Simulation summary

r²SCAN gives silicon substituting for gallium (SiGa) in In₂GaP₂As (I-4m2) (1 in 5) a substitution energy E_sub of 1.59 eV.

r2SCAN+rVV10 gives Bi₂Fe₄SO₈ (Pm) (close pair) (remark: not the ground state; doubtful: it includes the strain energy of another functional's geometry) a defect pairing energy (negative when pairing is favourable) of 1.242 eV.

r2SCANh predicts that tungsten substituting for tantalum (WTa) in Mg₄AlTaO₈ (F-43m) (1 in 4) has a total magnetic moment per cell of 1 μB and a largest on-site spin moment of 0.495 μB.

r²SCAN gives tin substituting for aluminum (SnAl) (12-fold site) in Ir₅Al₆ (C2/m) (1 in 18) a substitution energy E_sub of 1.92 eV.

r²SCAN predicts that Al substituting for Si (5-fold site) in Ca2Pt4GaSi3 (C222) (1 in 9) has a substitution energy E_sub of -0.11 eV.

HSE gives Ni5CuAl4 (P4/mmm) (remark: doubtful) an electronic density of states near the Fermi level (within about 0.2 eV) of 0.312 states/eV per atom.

DFT-LDA predicts that a (0 1 0) slab of InGa₃AlP₅ (Cm) (3.9 Å film) has a calculated energy band gap of 1.91 eV.

r²SCAN gives silicon substituting for gallium (SiGa) in IGZO (Cmcm) (1 in 4) a unit cell dimension a of 5.823 Å, a unit cell dimension b of 8.953 Å, a c of 6.414 Å, an average distance from the dopant site to its 4 nearest neighbors of 1.659 Å and a per-atom volume change ΔV/V_0 of 0.287 %.

PET-OMat-S (machine-learned potential) gives a neutral selenium-on-tellurium antisite (SeTe) (site 2 of 3) in Ga₄Se₃Te₃ (Cm) (30-atom cell, from the pure elements) a ΔE_f of -0.39 eV.

GGA-PBEsol predicts that the (11-20) surface of PdAuSnSb (P3m1) (8.4 Å film) has an E_surf of 0.85 J/m².

GGA-PBEsol gives As substituting for S (site 2 of 2) in Cu2HgSnS3Te (Cm) (1 in 12) an electronic density of states near the Fermi level (within about 0.4 eV) of 0.272 states/eV per atom.

r2SCAN+D3(BJ) gives Sc₆S₅ (C2/m) a heat of formation of -2.05 eV per atom.

SevenNet-l3i5 (machine-learned potential) predicts that molybdenum substituting for titanium (MoTi) (site 3 of 3) in Ti₃PtSi₄ (Pm) (1 in 12) has a substitution energy E_sub of 0.58 eV.

PET-MAD-S 1.6 (machine-learned potential) predicts that Cu₄Al₄S₄Te₃Se (Pm) has a volume per atom of 21.9 Å3/atom.

BEEF-vdW predicts that manganese substituting for vanadium (Mn_{V}) (8-fold site) in V₅CAs₃ (P6₃/mcm) (1 in 20) has a substitution energy E_sub of 0.51 eV.

vdW-DF-cx predicts that tellurium substituting for selenium (TeSe) (next to 2 Pd and 1 Sn) in PdSnSe₄ (C2/m) (1 in 24) (remark: doubtful: it includes the strain energy of another functional's geometry) has a substitution energy E_sub of 0.20 eV.

r²SCAN gives the (100) surface of MnAuO3 (P21/m) (8.9 Å film) (remark: not the ground state) a ⟨d_NN⟩ of 1.912 Å, a height difference between the highest and lowest nuclei in the film of 6.854 Å and a minimum distance between any two atoms of 1.767 Å.

mBEEF predicts that indium substituting for silver (InAg) in FePd₉Ag₂ (P4/mmm) (1 in 4) (remark: doubtful: it includes the strain energy of another functional's geometry) has a substitution energy E_sub of -1.72 eV.

r2SCAN+rVV10 gives Ba₂SrMgO (P4/mmm) an electronic density of states near the Fermi level (within about 0.4 eV) of 0.746 states/eV per atom.

GGA-PBEsol gives the (11-20) surface of LiAuH2 (R-3m) (11.0 Å film) an electron affinity (EA) of 3.97 eV.

GGA-PBEsol gives scandium substituting for germanium (ScGe) in α-cristobalite germanium dioxide (P4₁2₁2) (1 in 8) a total magnetic moment per cell of 1 μB.

HSE predicts that the (110) surface of Nb5Mo4Ru (P4/mmm) (9.0 Å film) (remark: doubtful: it includes the strain energy of another functional's geometry) has an E_surf of 2.86 J/m².

GGA-PBEsol gives a neutral C-on-N antisite in NbMo3C2N2 (P-6m2) (32-atom cell) an electronic density of states near the Fermi level (within about 0.4 eV) of 0.279 states/eV per atom.

GGA-PBEsol gives ε-dititanium nitride an electronic density of states near the Fermi level (within about 0.2 eV) of 0.476 states/eV per atom.